Calculations on the (B_Si + P_Si) complex in HfSiO₄ in I4₁/amd, no. 141 (Cs geometry, charge q = 0) with PBEsol at r²SCAN's lattice yield an average distance between the defect P atom and 4 neighboring O atoms of 1.549 Å and an average distance between the defect B atom and 4 neighboring O atoms of 1.512 Å.